First-principles data

crystal; case; method; remark; Zn 2p3/2 binding energy shift relative to the substrate peak [eV]
ZnO(0001) (wurtzite, hydroxylated, 5.6 bridging OH/nm²); "surface Zn atom (bonded to 4 O, and to Cl of the adsorbate; 1.0 Å below the adsorbate-free surface's top heavy atom) beside intact adsorbed BCl3, coverage 0.92 per nm²"; PBEsol ΔSCF on r2SCAN+rVV10 geometries; "its lab check passed, but had no case like this; the slab has an unscreened polarization field; the slab's own field lowers the top's lines by roughly 0.2 eV against the substrate's; at best metastable, as a reacted form is lower; a bond of the surface opens"; -0.04